1. ZnTe (space group F-43m): DFT (PBE) theoretical band gap 1.11 eV [observed: band gap 2.26 eV (298 K)]
2. ordered Si0.5Ge0.5 (space group P-6m2), -1% biaxial strain in the (10-10) plane: GW (G₀W₀@PBE) theoretical band gap 0.73 eV [observed: Si0.5Ge0.5 (alloy, amorphous): optical gap 1.45 eV (film, hydrogenated a-Si,Ge:H, about 50 at.% Ge, glow discharge, Tauc plot)]